Task: estimate the PBEsol result for the (110) surface of AuGa (Pnma) (9.3 Å film) (remark: doubtful).
Answer: average DOS within approximately ±0.2 eV of the Fermi level 0.288 states/eV per atom

Task: estimate the WC result for the (110) facet of YSc₄Hf intermetallic (Amm2, no. 38) (thickness t = 8.3 Å).
Answer: average DOS within approximately ±0.2 eV of the Fermi level 1.898 states/eV per atom

Task: estimate the r2SCAN result for a (11-20)-cut slab of CsPtF₆ (cesium platinum fluoride) (≈8-Å-thick layer with the outermost F substituted by Cl, indices in the ordered crystal's lattice basis).
Answer: average DOS within approximately ±0.2 eV of the Fermi level 0.718 states/eV per atom

Task: estimate the LDA result for the (100) surface of Pt8Al (I4/mmm) (12.4 Å film).
Answer: average DOS within approximately ±0.2 eV of the Fermi level 1.165 states/eV per atom

Q: What does HSE12+SOC give for the (001) surface of YAl (Cmcm) (4.4 Å film)?
A: The average DOS within approximately ±0.2 eV of the Fermi level is 0.951 states/eV per atom.

Task: estimate the r²SCAN+rVV10 result for the (010) facet of Ca₃Al₂Si₂ (calcium aluminum silicide) (Immm, no. 71) (thickness t = 6.7 Å).
Answer: average DOS within approximately ±0.2 eV of the Fermi level 0.521 states/eV per atom

Q: What does PBEsol give for the (100) facet of MoIr₈ intermetallic (I4/mmm, no. 139) (thickness t = 16.3 Å)?
A: The average DOS within approximately ±0.2 eV of the Fermi level is 0.962 states/eV per atom.

Task: estimate the TASK result for Ga₂Sn₂Bi intermetallic (I4/mmm, no. 139).
Answer: average DOS within approximately ±0.2 eV of the Fermi level 0.523 states/eV per atom

Task: estimate the PBEsol result for the (110) facet of K₂Pd₂CoS₄ (potassium palladium cobalt sulfide) (Fmmm, no. 69) (thickness t = 10.5 Å).
Answer: average DOS within approximately ±0.2 eV of the Fermi level 0.519 states/eV per atom, spin polarization P close to the Fermi level -92.79 % and maximum local spin moment 1.401 μ_B

Q: What does LDA give for the (010) surface of Sc6ZnAl5 (Cmmm) (14.2 Å film)?
A: The average DOS within approximately ±0.2 eV of the Fermi level is 0.585 states/eV per atom.

Task: estimate the OFR2 result for NiCuAl₂ intermetallic (Fm-3m, no. 225).
Answer: average DOS within approximately ±0.2 eV of the Fermi level 0.230 states/eV per atom and average Fermi velocity 10.13 10⁵ m/s

Task: estimate the LDA (VWN) result for the (110) facet of TaPd intermetallic (P4/mmm, no. 123) (thickness t = 3.9 Å).
Answer: average DOS within approximately ±0.2 eV of the Fermi level 1.058 states/eV per atom